{"compound": "titanium monoxide (20-1)/ruthenium aluminide (100) junction", "method": "r2SCAN+rVV10", "work of interfacial separation [J/m^2]": 6.03, "minimum interfacial distance [angstrom]": 2.08, "ΔΦ (TiO relative to RuAl) [eV]": -1.58}
{"compound": "hafnium monosilicide (110)/LiRhO2(0001)", "method": "r2SCAN+rVV10 with HSE06 band edges", "remark": "this method failed a lab check: a barrier's change between two metals on one substrate", "electron barrier height [eV]": 1.16, "hole barrier height [eV]": 2.22}
{"compound": "magnesium(10-11)/titanium nitride (100) junction", "method": "r2SCAN+rVV10", "work of interfacial separation [J/m^2]": 1.40, "minimum interfacial distance [angstrom]": 2.17, "ΔΦ (Mg relative to TiN) [eV]": 1.05}
{"compound": "strontium selenide (100)/yttrium indium oxide (10-10) junction", "method": "r2SCAN+rVV10", "work of interfacial separation [J/m^2]": 1.57, "minimum interfacial distance [angstrom]": 2.44, "interface dipole [eV]": 0.128}